First-principles data

With PBEsol on HSE06 geometries, we obtain for a native germanium interstitial (Geᵢ) in zinc-blende Si₀.₅Ge₀.₅ (an ordered alloy, charge +1, spin 1/2, about Cs symmetry, nucleus: Ge with 4 Si at 2.40 to 2.43 Å, 3.18 Å from the atom with the most spin, mean of 2 alike) (remark: this charge is never the stable one; the isotropic part lacks core polarization) an isotropic hyperfine coupling A_iso of the ⁷³Ge nucleus of -12.3 MHz and a ⁷³Ge anisotropic hf coupling A_aniso (A∥ = A_iso + 2A_aniso) of -0.58 MHz.